formula & case & theory & remark & smallest bond length r(N–Ga) at the defect centre (64-site cell, one-point Brillouin-zone sampling) [Å] & total magnetic moment (spin contribution) [μB] \\
\hline
ZB gallium arsenide & Va$_{As}$–N$_{As}$, charge +1, C1 symmetry & r2SCAN meta-GGA & the cell may be too small & 1.969 & 0 \\